Relaxed structures from a DFT study of these cases:
- bis(1-dimethylamino-2-propoxo)nickel adsorbed on amorphous SiO2 with 4.1 OH per nm²
- the reaction O-H* + Ni(dmap)2 → O-Ni(dmap)* + Hdmap (Ni(dmap)2 = bis(1-dimethylamino-2-propoxo)nickel) on amorphous SiO2 with 4.1 OH per nm²

They can include metastable forms and reference structures, such as a clean host or a free molecule. Learned potentials proposed many of the starting structures, and made any amorphous part.

A slab (C5H23NNiO61Si29, net moment 2 μB), relaxed in r2SCAN+rVV10 with the first 34 atoms held:
120
Lattice="12.0481 0 0 -0.1842 12.0409 0 0 0 32.5" pbc="T T F"
H 6.495 8.504 6
H 1.397 2.37 6.221
H 5.891 4.253 6.189
H 11.44 11.547 6.236
O 0.269 11.59 6.618
O 0.771 2.226 6.933
O 8.161 3.645 7.092
H 10.634 4.226 7.212
Si 6.606 3.958 7.436
Si 6.571 8.685 7.449
Si 0.771 0.764 7.654
O 7.192 10.182 7.744
H 2.94 4.14 7.884
Si 9.444 3.98 8.027
O 5.941 2.668 8.148
O 7.549 7.546 8.092
O 5.076 8.57 8.086
O 2.237 0.405 8.21
O 6.488 5.182 8.481
O 9.145 0.083 8.704
O 11.695 0.874 8.784
O 9.067 5.368 8.81
O 3.884 10.753 8.875
O 9.703 2.679 8.951
Si 7.654 6.183 8.968
Si 7.948 10.878 9
Si 3.326 0.06 9.346
Si 10.2 1.178 9.301
Si 4.285 9.267 9.312
O 8.806 9.659 9.647
O 2.968 8.441 9.835
O 6.863 11.426 10.101
O 5.329 9.28 10.562
O 2.308 11.819 10.685
Si 3.022 4.299 9.333
O 3.01 5.895 9.466
O 4.468 1.167 9.662
Si 5.37 2.514 9.672
O 4.393 3.752 9.987
O 1.821 3.601 10.173
O 7.315 6.413 10.534
Si 2.848 7.022 10.581
O 6.526 2.611 10.82
O 10.355 1.094 10.899
Si 9.194 9.467 11.216
O 1.412 6.782 11.301
O 11.731 3.281 11.536
O 10.676 9.993 11.511
O 4.133 7.032 11.583
Si 1.294 3.319 11.679
O 9.004 7.949 11.7
Si 7.114 11.492 11.705
O 9.046 3.184 11.753
Si 10.454 2.365 11.909
Si 4.971 8.398 11.91
O 7.981 0.857 12.04
Si 7.623 2.431 12.01
Si 7.66 7.075 11.961
Si 1.994 0.283 12.129
O 8.167 10.347 12.103
O 1.949 1.919 12.231
O 0.318 11.799 12.36
O 6.416 7.997 12.486
O 1.677 4.571 12.677
O 5.868 11.347 12.732
Si 1.166 6.128 12.774
Si 11.417 10.586 12.819
O 3.994 9.257 12.866
O 7.931 6.043 13.167
O 2.749 11.609 13.252
O 10.725 1.841 13.396
O 11.709 6.166 13.383
O 0.258 9.342 13.353
O 7.169 2.755 13.529
O 1.965 7.182 13.738
O 10.367 11.236 13.885
Si 3.379 10.279 13.952
Si 1.171 8.472 14.374
Si 5.967 11.301 14.381
Si 10.384 0.717 14.519
H 8.028 10.438 14.575
Si 8.239 6.483 14.718
O 9.681 7.256 14.701
O 8.82 0.98 14.88
H 2.687 1.125 14.877
Si 7.449 1.87 14.892
Si 11.165 6.649 14.869
O 2.299 9.508 14.895
O 7.124 10.266 14.868
O 4.564 10.737 14.937
O 6.284 0.744 14.973
H 2.778 2.883 15.04
H 7.016 8.342 15.12
O 7.088 7.404 15.353
O 0.14 7.806 15.434
C 3.006 1.935 15.524
O 8.387 5.146 15.633
O 11.383 0.875 15.745
H 4.086 1.855 15.684
H 9.314 5.027 15.931
O 11.031 5.425 15.898
H 7.593 3.737 16.055
O 7.304 2.807 16.179
H 2.566 4.576 16.331
H 11.797 4.896 16.311
Ni 0.319 2.198 16.441
H 1.988 11.774 16.727
N 2.285 1.826 16.806
O 0.702 3.91 16.881
C 2.042 4.219 17.23
C 2.534 0.506 17.404
H 3.605 0.356 17.577
C 2.679 2.925 17.717
H 3.771 2.995 17.782
H 1.602 6.214 17.897
C 2.081 5.312 18.279
H 1.998 0.43 18.35
H 3.112 5.556 18.541
H 2.279 2.691 18.708
H 1.551 4.992 19.178
